Computed values

Compound	Space group	System	Functional	Remark	Isotropic ¹¹⁵In hyperfine coupling a [MHz]	Axial ¹¹⁵In hyperfine coupling b (A∥ = a + 2b) [MHz]
bixbyite In2O3	Ia-3	Ga on In's site next to interstitial F, charge 0, spin 1/2, on the In site with 6 O at a mean 2.18 Å, about C1 symmetry, nucleus: In with 6 O at 2.12 to 2.32 Å, 2.32 Å from the atom with the most spin	r2SCAN on HSE06 geometries	the isotropic part lacks core polarization	-53.6	-1.99